Calculations on the reaction Cl* + H* → HCl(g) (recombinative desorption) at the two atoms of one dimer (Si-Cl and Si-H) on otherwise H-saturated Si(001)(2×1) (2.36 nm² supercell) with rev-vdW-DF2//r²SCAN+rVV10 (remark: r2SCAN+rVV10 missed its lab check on barriers; no saddle was found) yield an energy barrier of 2.82 eV.

With DFT-r2SCAN, we obtain for an In atom (bonded to 4 O; 3.37 Å from the defect) at an O vacancy (charge +2; the missing O was bonded to 2 In and 1 Ga; nearest metals Ga at 2.1 Å, In at 2.5 Å, In at 2.5 Å, Ga at 2.6 Å and Ga at 3.3 Å) in InGaZnO₄ in the amorphous state (remark: not checked against measurements; a learned potential made the glass; without the cell's charged background, about 0.2 eV higher per unit of positive charge; with the core hole its sign may differ) an initial-state In 1s core-level shift (CLS) from the mean In binding energy in the defect-free film of -0.05 eV and an initial-state In 1s core-level binding energy shift relative to the same atom in the defect-free structure of 0.07 eV.